At the r²SCAN level, MgZr$_{16}$As$_{15}$ (Im$\bar{3}$m, #229) shows a density of 6.61 g/cm³, an energy above competing phases of 113 meV/atom, a cohesive energy of 5.40 eV/atom and a states at Fermi level of 0.53 per eV per atom.